| Formula | Symmetry | System | Theory | Film refractive index at 365 nm | Im(ñ) of the film at 365 nm |
|---|---|---|---|---|---|
| rhombohedral LaCuO3 | No. 167 | gap: G0W0, wavelength: 365, period: 100, width: 30, height: 150 | r2SCAN+U with the gap of VASP's G0W0@r2SCAN, with independent particles | 1.42 | 1.55 |
| monoclinic Ti2Sn6Ge2O5 | No. 4 | gap: HSE06, wavelength: 365, period: 100, width: 30, height: 150 | r2SCAN, with independent particles | 3.21 | 2.41 |
| tetragonal Ru3OsGa4Al4 | No. 99 | gap: HSE06, wavelength: 365, period: 100, width: 30, height: 170 | r2SCAN, with independent particles | 3.99 | 2.42 |
| orthorhombic Re3CoOs | No. 51 | gap: HSE06, wavelength: 365, period: 100, width: 30, height: 150 | r2SCAN, with independent particles | 3.95 | 3.97 |
| Sc3PtAu2Si2Sb | Imm2 | gap: HSE06, wavelength: 365, period: 100, width: 30, height: 170 | r2SCAN with the gap of HSE06, with independent particles | 3.27 | 2.82 |
| half-Heusler TaRuSb | - | gap: G0W0, wavelength: 365, period: 100, width: 30, height: 150 | r2SCAN with the gap of G0W0@r2SCAN, with independent particles | 3.50 | 2.88 |
| monoclinic Y3HfInAlSi4 | No. 6 | gap: HSE06, wavelength: 365, period: 100, width: 30, height: 150 | r2SCAN, with independent particles | 2.86 | 3.11 |
| tetragonal CuPd4O5 | No. 84 | gap: HSE06, wavelength: 365, period: 100, width: 30, height: 150 | r2SCAN+U, with independent particles | 2.26 | 1.70 |
| monoclinic nickel(IV) oxide | No. 12 | gap: HSE06, wavelength: 365, period: 100, width: 30, height: 200 | r2SCAN with the gap of HSE06, with independent particles | 3.72 | 2.28 |
| rhombohedral Nb4VO5 | No. 166 | gap: HSE06, wavelength: 365, period: 100, width: 30, height: 150 | r2SCAN+U, with independent particles | 2.03 | 2.17 |
| monoclinic MgTaVRh3Sb3 | No. 8 | gap: HSE06, wavelength: 365, period: 100, width: 30, height: 150 | r2SCAN with the gap of HSE06, with independent particles | 3.90 | 2.67 |
| orthorhombic Bi2SeS2 | No. 62 | gap: HSE06, wavelength: 365, period: 100, width: 30, height: 113 | r2SCAN with the gap of HSE06, with independent particles | 4.30 | 2.28 |
| orthorhombic Ca5YPbCBiO | No. 47 | gap: HSE06, wavelength: 365, period: 100, width: 30, height: 150 | r2SCAN, with independent particles | 2.79 | 1.96 |
| hexagonal Hf5Ir3B | No. 193 | gap: HSE06, wavelength: 365, period: 100, width: 30, height: 150 | PBEsol, with independent particles | 2.71 | 2.79 |
| La4Al4Ge6Si12O13 | Immm | gap: own, wavelength: 365, period: 100, width: 30, height: 150 | r2SCAN, with independent particles | 4.03 | 1.58 |
| tetragonal Li3Cd2SiAs | No. 115 | gap: HSE06, wavelength: 365, period: 100, width: 30, height: 150 | r2SCAN with the gap of HSE06, with independent particles | 3.53 | 2.32 |
| Ta2W3Si10 | I4/mmm | gap: HSE06, wavelength: 365, period: 100, width: 26, height: 150 | r2SCAN, with independent particles | 4.08 | 2.43 |
| Sr5Hf2Ta11Fe8Ru4Sb13S5 | P-4m2 | gap: HSE06, wavelength: 365, period: 100, width: 30, height: 150 | r2SCAN, with independent particles | 3.05 | 2.32 |
| orthorhombic Sr8Zr2Ta19Fe14Co7Sn5Sb16S8 | No. 44 | gap: HSE06, wavelength: 365, period: 100, width: 30, height: 150 | r2SCAN with the gap of HSE06, with independent particles | 3.14 | 2.85 |
| Zr3Os2AuSb3 | Imm2 | gap: HSE06, wavelength: 365, period: 100, width: 30, height: 150 | PBEsol with the gap of HSE06, with independent particles | 4.28 | 2.89 |